| formula | symmetry | system | method | remark | γ_surf [J/m^2] | experiment |
|---|---|---|---|---|---|---|
| C₆H₅N₃(010) surface | Pna2₁ | - | DFT (r2SCAN) | - | 0.08 | - |
| Ta₃W₂(110) surface | I4/mmm | - | DFT-PBEsol | - | 3.00 | - |
| Cr3Si-type triniobium aluminide(221) surface | - | - | DFT (r2SCAN) | - | 2.22 | - |
| CoAl₄(100) surface | Imma | treated as non-magnetic | DFT (r2SCAN) | - | 1.44 | - |
| Tl2ZrS3 | P21/m | (001) surface | r2SCAN+rVV10 | - | 0.26 | - |
| LaTa₂Ir₂(103) surface | I4/mmm | - | DFT (r2SCAN) | - | 1.89 | - |
| La₃Cu₂(31̄2̄1) surface | R3̄ | - | DFT (r2SCAN) | - | 0.84 | - |
| TlPb₃Se₄(130) surface | Cmmm | - | r2SCAN+rVV10 | - | 0.43 | - |
| cryolite-type Na₃CuF₆(010) surface | P2₁/c | - | r2SCAN+U+rVV10 | - | 0.68 | - |
| CdAl₄O₇(311̄) surface | C2/c | - | DFT (r2SCAN) | - | 1.48 | - |
| η-manganese(II) nitride(001) surface | I4/mmm | - | DFT (r2SCAN) | - | 1.21 | - |
| Ag₃SbS₄(001) surface | I4̄2m | - | DFT (r2SCAN) | may be polar | 0.61 | - |
| Ag₈MnSn₃Te₄S₈(100) surface | Fmm2 | - | r2SCAN+rVV10 | - | 0.45 | - |
| HoAu₃(NO₂)₄(NO₃)₁₆(010) surface | P1̄ | - | r2SCAN+rVV10 | may be polar | 0.32 | - |
| A15 tungsten(221) surface | - | - | DFT (r2SCAN) | - | 3.92 | W (Im-3m): mean surface energy = 2.9 J/m² (crystal-vapor) |
| antimony(III) telluride (Sb₂Te₃) | P3̄m1 | (0001) slab | r2SCAN+rVV10 | - | 0.15 | - |